Computed values

1. fcc Pd: vdW-DF-cx electronic density of states near the Fermi level (within about 0.4 eV) 1.812 states/eV per atom
2. HfNbCN in P4/mmm, #123, P substituting for C, 25% P substitution: revPBE electronic density of states near the Fermi level (within about 0.4 eV) 0.286 states/eV per atom